Within ωB97M-V/SMD//B3LYP-D4 with no outer waters, the aqueous conversion of [Co(C6H5N3)2(H2O)4]²⁺ (octahedral, quartet, ligand bound by 2 ring N, protonated at ring N ×2) to [Co(C6H5N3)2(H2O)3]²⁺ (trigonal bipyramidal, quartet, ligand bound by 2 ring N, protonated at ring N ×2) (balanced by liquid water; ligand, in any protonation state: benzotriazole) (remark: not checked against measurements) is found to have a standard Gibbs energy change at 25 °C of 25.5 kJ/mol. the aqueous conversion of [Cr(C2H8N2)2(H2O)2]³⁺ (octahedral, quartet, ligand bound by 4 amine N) to [Cr(C2H8N2)(C2H9N2)(OH)(H2O)2]³⁺ (octahedral, quartet, ligand bound by 3 amine N, protonated at amine N) (balanced by liquid water; ligand, in any protonation state: ethylenediamine) was studied in ωB97M-V/SMD//B3LYP-D4 with no outer waters (remark: not checked against measurements), where its standard Gibbs energy change at 25 °C equals 15.7 kJ/mol. the aqueous conversion of [Zr(C3H7NO2)(OH)4(H2O)] (distorted octahedral, singlet, ligand bound by 1 carboxyl O, protonated at amine N) to [Zr(C3H6NO2)(OH)3(H2O)] (octahedral, singlet, ligand bound by 1 amine N and 1 carboxyl O) (balanced by liquid water; ligand, in any protonation state: β-alaninate) was studied in LC-ωPBE-D3(BJ)/SMD//B3LYP-D4 with no outer waters (remark: not checked against measurements), where its standard Gibbs energy change at 25 °C equals -13.5 kJ/mol. Within ωB97M-V/SMD//B3LYP-D4 with 12 explicit outer waters and a learned potential's vibrations, the aqueous conversion of [Sn(H2PO4)2(OH)2(H2O)2] (octahedral, singlet, ligand bound by 2 phosphoryl O, protonated at phosphoryl O ×4) to [Sn(H2PO4)(H3PO4)(OH)3(H2O)] (octahedral, singlet, ligand bound by 2 phosphoryl O, protonated at phosphoryl O ×5) (balanced by liquid water; ligand, in any protonation state: phosphate) (remark: not checked against measurements; unsure by about 10 kJ/mol) is found to have a standard Gibbs energy change at 25 °C of 10.0 kJ/mol.